Simulation summary

With HSE06 on r²SCAN geometries, we obtain for an O atom (bonded to 3 In at 2.07 to 2.23 Å) (the higher in coupling of 2 such) in amorphous In2O3 (a-In2O3) (melt-quench model no. 6, without defects) (remark: such values missed their lab check; a learned potential made the glass) a ¹⁷O NMR quadrupolar coupling parameter C_Q of 6.10 MHz.
With DFT-r2SCAN, we obtain for an O atom (neighbours Zn at 1.89 Å (which has 3 O), Zn at 1.91 Å (4 O), Zn at 1.92 Å (4 O); 2.89 Å from the defect) at an O vacancy holding one H (charge -1; as H on metal; the missing O was bonded to 1 In and 3 Zn; nearest metals Zn at 1.5 Å, Zn at 1.9 Å, In at 2.2 Å, Zn at 2.7 Å and Zn at 2.9 Å) in amorphous In-Zn oxide (In:Zn = 1:3) (remark: such values missed their lab check; a learned potential made the glass; it may ionize in a larger cell; metals trap two of the electrons, and in HSE06 such forms are almost never as stable as charge +1; the sign means little, as η is near 1) a ¹⁷O NMR quadrupolar coupling parameter C_Q of 2.61 MHz and an asymmetry η_Q of the quadrupole coupling tensor of 0.92.
Calculations on an O atom (bonded to 2 Ga and 1 Zn; 2.83 Å from the defect) at an O vacancy holding two H (charge +2; as one H on metal and a hydroxyl; the missing O was bonded to 1 Ga and 3 Zn; nearest metals Zn at 1.8 Å, Zn at 1.9 Å, Ga at 2.2 Å, Zn at 2.9 Å and Ga at 3.3 Å) in amorphous multicomponent oxide with In, Ga and Zn cations in a mole ratio of 1:3:2 with LAK on r²SCAN geometries (remark: such values missed their lab check; a learned potential made the glass) yield a ¹⁷O NMR quadrupolar coupling parameter C_Q of 5.24 MHz.
With DFT-r2SCAN, we obtain for an O atom (bonded to 1 In, 1 Ga and 1 Zn; to 1 In, 2 Ga and 1 Zn without the defect; 3.40 Å from the defect) at an O vacancy holding two H (charge +2; as one H on metal and a hydroxyl; the missing O was bonded to 2 Ga and 1 Zn; nearest metals Ga at 1.9 Å, Ga at 2.2 Å, Zn at 2.6 Å, Ga at 3.0 Å and Ga at 3.6 Å) in amorphous multicomponent oxide with In, Ga and Zn cations in a mole ratio of 1:4:1 (remark: such values missed their lab check; a learned potential made the glass) a ¹⁷O NMR quadrupolar coupling parameter C_Q of 4.23 MHz and an asymmetry η_Q of the quadrupole coupling tensor of 0.20.
Calculations on an O atom (bonded to 3 In and 1 Ga; 3.16 Å from the defect) at an O vacancy (charge 0; the missing O was bonded to 1 In, 1 Ga and 1 Zn; nearest metals In at 1.8 Å, Ga at 2.0 Å, Zn at 2.2 Å, In at 3.3 Å and In at 3.5 Å) in amorphous multicomponent oxide with In, Ga and Zn cations in a mole ratio of 2:3:1 with HSE06 on r²SCAN geometries (remark: such values missed their lab check; a learned potential made the glass; includes a lasting rearrangement of the glass) yield a ¹⁷O NMR quadrupolar coupling parameter C_Q of 2.89 MHz.
Calculations on an O atom (bonded to 1 Ga and 2 Zn; to 1 In, 1 Ga and 2 Zn without the defect; 3.08 Å from the defect) at an O vacancy (charge 0; the missing O was bonded to 1 In, 1 Ga and 1 Zn; nearest metals Ga at 1.7 Å, In at 1.8 Å, Zn at 1.9 Å, Ga at 3.7 Å and In at 4.0 Å) in amorphous multicomponent oxide with In, Ga and Zn cations in a mole ratio of 1:2:1 with DFT-r2SCAN (remark: such values missed their lab check; a learned potential made the glass) yield a ¹⁷O NMR quadrupolar coupling parameter C_Q of 4.99 MHz and an asymmetry η_Q of the quadrupole coupling tensor of 0.29.
Calculations on an O atom (bonded to 3 In and 1 Ga; 3.73 Å from the defect) at an O vacancy holding one H (charge +1; as H on metal; the missing O was bonded to 2 In and 1 Ga; nearest metals Ga at 1.9 Å, In at 2.1 Å, In at 2.4 Å, Ga at 3.0 Å and In at 3.1 Å) in amorphous In-Ga oxide (In:Ga = 2:1) with HSE06 on r²SCAN geometries (remark: such values missed their lab check; a learned potential made the glass) yield a ¹⁷O NMR quadrupolar coupling parameter C_Q of 2.03 MHz.
With LAK on r²SCAN geometries, we obtain for an O atom (bonded to 2 In and 2 Zn; 3.70 Å from the defect) at an O vacancy (charge +2; the missing O was bonded to 2 In and 2 Zn; nearest metals Zn at 2.3 Å, Zn at 2.4 Å, In at 2.4 Å, In at 2.7 Å and Zn at 2.9 Å) in amorphous In-Zn oxide (In:Zn = 1:5) (remark: such values missed their lab check; a learned potential made the glass) a ¹⁷O NMR quadrupolar coupling parameter C_Q of 2.36 MHz.